Calculated properties

## LaPdHg (No. 157)
r2SCAN+SOC results
electronic DOS in a window of about ±0.4 eV centered on the Fermi energy: 0.654 states/eV per atom

## Co3PdNi2 (No. 187), neutral antisite cobalt on the palladium sublattice (Co_Pd), periodic cell with 54 atoms
r²SCAN results
electronic DOS in a window of about ±0.4 eV centered on the Fermi energy: 0.948 states/eV per atom
spin polarization near EF: -70.54 %
total magnetization of the cell: 70.38 Bohr magnetons
maximum atom-resolved spin moment: 2.098 Bohr magnetons

## MgNiSi (No. 62), iron substituting for nickel (Fe_Ni), 1-in-8 replacement
HISS results
electronic DOS in a window of about ±0.4 eV centered on the Fermi energy: 0.233 states/eV per atom

## CoNi3GeSi3 (No. 146)
GGA-PBEsol results
electronic DOS in a window of about ±0.4 eV centered on the Fermi energy: 0.369 states/eV per atom

## Sr2Au3AgGa4 (No. 115), neutral gold-site vacancy (V_Au) (5-fold site), periodic cell with 30 atoms
GGA-PBEsol results
electronic DOS in a window of about ±0.4 eV centered on the Fermi energy: 0.463 states/eV per atom

## TiNb5W2Co4 (No. 139)
HSE results
electronic DOS in a window of about ±0.4 eV centered on the Fermi energy: 0.480 states/eV per atom
spin polarization near EF: 38.08 %
maximum atom-resolved spin moment: 1.872 Bohr magnetons

## L12-ordered CoPt3, titanium substituting for cobalt (Ti_Co), 1-in-8 replacement
r²SCAN results
electronic DOS in a window of about ±0.4 eV centered on the Fermi energy: 0.776 states/eV per atom
spin polarization near EF: -13.40 %
total magnetization of the cell: 19.97 Bohr magnetons
maximum atom-resolved spin moment: 2.258 Bohr magnetons

## Ti6PtNiSi8 (No. 6), neutral titanium-site vacancy (V_Ti) (site 6 of 6), periodic cell with 32 atoms
GGA-PBEsol results
electronic DOS in a window of about ±0.4 eV centered on the Fermi energy: 0.587 states/eV per atom

## TaMoCN (No. 164)
r2SCAN-L results
electronic DOS in a window of about ±0.4 eV centered on the Fermi energy: 0.301 states/eV per atom

## AlB2-type niobium diboride, indium substituting for niobium (In_Nb), 1-in-8 replacement
TM results
electronic DOS in a window of about ±0.4 eV centered on the Fermi energy: 0.349 states/eV per atom

## LaFeRuGe2 (No. 119), neutral interstitial carbon atom (C_i), periodic cell with 25 atoms
HSEsol results
electronic DOS in a window of about ±0.4 eV centered on the Fermi energy: 0.362 states/eV per atom

## Ca2AgIn (Fm-3m)
r2SCAN+SOC results
electronic DOS in a window of about ±0.4 eV centered on the Fermi energy: 0.588 states/eV per atom

## Na (Im-3m), neutral Na vacancy, 32-atom cell
r²SCAN results
remark: doubtful
electronic DOS in a window of about ±0.4 eV centered on the Fermi energy: 0.526 states/eV per atom

## V4SO7 (Imm2), middle pair
r²SCAN results
electronic DOS in a window of about ±0.4 eV centered on the Fermi energy: 0.230 states/eV per atom
spin polarization near EF: 98.88 %
total magnetization of the cell: 8 Bohr magnetons
maximum atom-resolved spin moment: 1.176 Bohr magnetons
pair association energy (negative favors association): -0.664 eV

## Ti3Co8Al (No. 47)
GGA-PBEsol results
remark: doubtful: the average over energy may be far from the value at the Fermi level itself, and can even change the other way
electronic DOS in a window of about ±0.4 eV centered on the Fermi energy: 1.141 states/eV per atom

## Mg9Si5 (P63/m), Li substituting for Si (site 2 of 3), 1 in 10
HISS results
electronic DOS in a window of about ±0.4 eV centered on the Fermi energy: 0.175 states/eV per atom